crystal; theory; remark; result
TaON(111̄) with a MoSi₂(001) overlayer; r2SCAN+rVV10; this method failed a lab check: work of separation; work of separation W_sep 2.11 J/m^2
cubic La(100) with a LuMg(100) overlayer; r2SCAN+rVV10; -; "work of separation W_sep 2.16 J/m^2; shortest interatomic distance across the interface 3.61 Å; V_CPD 0.42 eV"
Pm-3m ScAl3(111) on P3121 GaAsO4(0001); r2SCAN+rVV10 with HSE06 band edges; this method failed a lab check: a barrier's change between two metals on one substrate; "electron barrier height 0.35 eV; hole barrier height 4.96 eV"
ZnSnAs₂(101) with an AgGaSe₂(101) overlayer; r2SCAN+rVV10; -; "ideal work of separation 0.71 J/m^2; shortest interatomic distance across the interface 2.40 Å; interface dipole Δ -0.09 eV"
KNbO3/SrTiO3 on SrTiO3(001); a dielectric-dependent hybrid+SOC; -; "valence band offset (KNbO₃ relative to SrTiO₃) -0.245 eV; theoretical band gap E_g of KNbO₃ 2.983 eV; theoretical band gap E_g of SrTiO₃ 3.447 eV"
ZrN(100) with a PtSi(101) overlayer; r2SCAN+rVV10; -; "work of separation W_sep 2.43 J/m^2; shortest interatomic distance across the interface 1.93 Å; V_CPD 2.94 eV"
LaYO₃(001)/Rb₂Te(110) heterojunction; r2SCAN+rVV10 with HSE06 band edges; -; "valence band offset (LaYO₃ relative to Rb₂Te) -1.15 eV; conduction band offset (LaYO₃ relative to Rb₂Te) 2.69 eV"
amorphous Nb0.9B0.1O2.4 on 4H-SiC; r2SCAN with hybrid band edges; "a learned potential made the glass; this method failed a lab check: barrier for electrons"; conduction-band offset ΔE_c (Nb₀.₉B₀.₁O₂.₄ minus 4H-SiC) -0.113 eV